Calculated properties

- corundum (Al<sub>2</sub>O<sub>3</sub>), C<sub>i</sub> center, net spin 0 μB at charge +4 and 1 μB at charge +3, in a metastable form at charge +3: hybrid DFT (HSE06) (remark: the same atoms are lower as another defect; an unsure charge correction; such values missed their lab check) Franck–Condon energy E<sub>FC</sub> in final charge state +4, from the ground-state geometry of initial charge state +3 1.97 eV, dimensionless Huang–Rhys coupling constant S for the defect relaxing in charge state +4 from its charge +3 geometry 40, effective phonon energy ħΩ in charge state +4, along the +4/+3 configuration coordinate 43 meV, effective phonon energy ħΩ in charge state +3, along the +4/+3 configuration coordinate 43 meV, FWHM at 0 K of the luminescence from hole capture by a centre of charge +3 0.77 eV
- 4H-SiC, Au<sub>i</sub> center, net spin 1 μB at charge +2 and 0 μB at charge +1, in a metastable form at charge +1: HISS (remark: such values missed their lab check) Franck–Condon energy E<sub>FC</sub> in final charge state +2, from the ground-state geometry of initial charge state +1 0.34 eV, dimensionless Huang–Rhys coupling constant S for the defect relaxing in charge state +2 from its charge +1 geometry 8.3, effective phonon energy ħΩ in charge state +2, along the +2/+1 configuration coordinate 34 meV, Franck–Condon energy E<sub>FC</sub> in final charge state +1, from the ground-state geometry of initial charge state +2 0.35 eV, dimensionless Huang–Rhys coupling constant S for the defect relaxing in charge state +1 from its charge +2 geometry 8.3, effective phonon energy ħΩ in charge state +1, along the +2/+1 configuration coordinate 34 meV
- diamond cubic Si (Fd-3m), C on Si's site next to interstitial Cu, net spin 0 μB at charge +1 and 1 μB at charge 0: hybrid DFT (HSE06) (remark: one charge is never the lowest (negative U); the pair isn't bound at some charges; such values missed their lab check) Franck–Condon energy E<sub>FC</sub> in final charge state +1, from the ground-state geometry of initial charge state 0 0.03 eV, dimensionless Huang–Rhys coupling constant S for the defect relaxing in charge state +1 from its charge 0 geometry 0.81, effective phonon energy ħΩ in charge state +1, along the +1/0 configuration coordinate 34 meV, Franck–Condon energy E<sub>FC</sub> in final charge state 0, from the ground-state geometry of initial charge state +1 0.02 eV, dimensionless Huang–Rhys coupling constant S for the defect relaxing in charge state 0 from its charge +1 geometry 0.74, effective phonon energy ħΩ in charge state 0, along the +1/0 configuration coordinate 31 meV
- monoclinic HfO2 (P21/c), interstitial F next to interstitial H, net spin 1 μB at charge +1 and 0 μB at charge 0: DFT (r2SCAN) (remark: from an extrapolated curve; such values missed their lab check) Franck–Condon energy E<sub>FC</sub> in final charge state +1, from the ground-state geometry of initial charge state 0 1.16 eV, dimensionless Huang–Rhys coupling constant S for the defect relaxing in charge state +1 from its charge 0 geometry 36
- α-quartz SiO<sub>2</sub>, H<sub>i</sub>-Mg<sub>Si</sub> associate, net spin 0 μB at charge +1 and 1 μB at charge 0, in a metastable form at charge +1: DD-r2SCAN (remark: it has rearranged away from the named sites; a lower electronic state was found; such values missed their lab check) Franck–Condon energy E<sub>FC</sub> in final charge state +1, from the ground-state geometry of initial charge state 0 3.88 eV, Franck–Condon energy E<sub>FC</sub> in final charge state 0, from the ground-state geometry of initial charge state +1 5.77 eV
- β-Si<sub>3</sub>N<sub>4</sub> (P6<sub>3</sub>/m), As<sub>N</sub> center, on the N site with 3 Si neighbours at a mean 1.74 Å, net spin 1 μB at charge -1 and 0 μB at charge -2, in a metastable form at charge -1: DD-r2SCAN (remark: one charge is never the lowest (negative U); such values missed their lab check) Franck–Condon energy E<sub>FC</sub> in final charge state -1, from the ground-state geometry of initial charge state -2 0.92 eV, dimensionless Huang–Rhys coupling constant S for the defect relaxing in charge state -1 from its charge -2 geometry 21, effective phonon energy ħΩ in charge state -1, along the -1/-2 configuration coordinate 36 meV, Franck–Condon energy E<sub>FC</sub> in final charge state -2, from the ground-state geometry of initial charge state -1 1.06 eV, dimensionless Huang–Rhys coupling constant S for the defect relaxing in charge state -2 from its charge -1 geometry 23, effective phonon energy ħΩ in charge state -2, along the -1/-2 configuration coordinate 40 meV
- diamond-cubic Ge (Fd-3m), Co<sub>Ge</sub> center, net spin 2 μB at charge -1 and 3 μB at charge -2: HISS (remark: this level is far from its measurements; such values missed their lab check) Franck–Condon energy E<sub>FC</sub> in final charge state -1, from the ground-state geometry of initial charge state -2 0.05 eV, dimensionless Huang–Rhys coupling constant S for the defect relaxing in charge state -1 from its charge -2 geometry 3.6, effective phonon energy ħΩ in charge state -1, along the -1/-2 configuration coordinate 13 meV, Franck–Condon energy E<sub>FC</sub> in final charge state -2, from the ground-state geometry of initial charge state -1 0.07 eV, dimensionless Huang–Rhys coupling constant S for the defect relaxing in charge state -2 from its charge -1 geometry 4.5, effective phonon energy ħΩ in charge state -2, along the -1/-2 configuration coordinate 15 meV
- wurtzite ZnO (P6<sub>3</sub>mc), Mn<sub>Zn</sub> center, net spin 3 μB at charge +2 and 4 μB at charge +1: hybrid DFT (HSE06) (remark: from an extrapolated curve; such values missed their lab check) Franck–Condon energy E<sub>FC</sub> in final charge state +2, from the ground-state geometry of initial charge state +1 0.97 eV, dimensionless Huang–Rhys coupling constant S for the defect relaxing in charge state +2 from its charge +1 geometry 19
- monoclinic ZrO2 (P21/c), Re on Zr's site, net spin 0 μB at charge -3 and 1 μB at charge -4, in a metastable form at charge -3: hybrid DFT (HSE06) (remark: one charge is never the lowest (negative U); a lower electronic state was found; such values missed their lab check) Franck–Condon energy E<sub>FC</sub> in final charge state -3, from the ground-state geometry of initial charge state -4 0.96 eV, dimensionless Huang–Rhys coupling constant S for the defect relaxing in charge state -3 from its charge -4 geometry 25, effective phonon energy ħΩ in charge state -3, along the -3/-4 configuration coordinate 31 meV, Franck–Condon energy E<sub>FC</sub> in final charge state -4, from the ground-state geometry of initial charge state -3 0.98 eV, dimensionless Huang–Rhys coupling constant S for the defect relaxing in charge state -4 from its charge -3 geometry 25, effective phonon energy ħΩ in charge state -4, along the -3/-4 configuration coordinate 32 meV
- ZB GaAs, P<sub>Ga</sub> center, net spin 1 μB at charge +1 and 0 μB at charge 0, in a metastable form at charge 0: DFT (r2SCAN) (remark: the same atoms are lower as another defect; such values missed their lab check) Franck–Condon energy E<sub>FC</sub> in final charge state +1, from the ground-state geometry of initial charge state 0 0.12 eV, dimensionless Huang–Rhys coupling constant S for the defect relaxing in charge state +1 from its charge 0 geometry 7.1, effective phonon energy ħΩ in charge state +1, along the +1/0 configuration coordinate 16 meV, Franck–Condon energy E<sub>FC</sub> in final charge state 0, from the ground-state geometry of initial charge state +1 0.12 eV, dimensionless Huang–Rhys coupling constant S for the defect relaxing in charge state 0 from its charge +1 geometry 6.8, effective phonon energy ħΩ in charge state 0, along the +1/0 configuration coordinate 16 meV
- alpha-GaN, N<sub>i</sub> center, net spin 2 μB at charge +1 and 1 μB at charge 0: hybrid DFT (HSE06) (remark: such values missed their lab check) Franck–Condon energy E<sub>FC</sub> in final charge state +1, from the ground-state geometry of initial charge state 0 1.03 eV, dimensionless Huang–Rhys coupling constant S for the defect relaxing in charge state +1 from its charge 0 geometry 28, effective phonon energy ħΩ in charge state +1, along the +1/0 configuration coordinate 33 meV, Franck–Condon energy E<sub>FC</sub> in final charge state 0, from the ground-state geometry of initial charge state +1 0.88 eV, dimensionless Huang–Rhys coupling constant S for the defect relaxing in charge state 0 from its charge +1 geometry 23, effective phonon energy ħΩ in charge state 0, along the +1/0 configuration coordinate 35 meV
- MgO (Fm-3m), S<sub>O</sub> center, net spin 1 μB at charge +1 and 0 μB at charge 0: DD-r2SCAN (remark: such values missed their lab check) Franck–Condon energy E<sub>FC</sub> in final charge state +1, from the ground-state geometry of initial charge state 0 1.02 eV, dimensionless Huang–Rhys coupling constant S for the defect relaxing in charge state +1 from its charge 0 geometry 16, effective phonon energy ħΩ in charge state +1, along the +1/0 configuration coordinate 54 meV, Franck–Condon energy E<sub>FC</sub> in final charge state 0, from the ground-state geometry of initial charge state +1 1.15 eV, dimensionless Huang–Rhys coupling constant S for the defect relaxing in charge state 0 from its charge +1 geometry 17, effective phonon energy ħΩ in charge state 0, along the +1/0 configuration coordinate 60 meV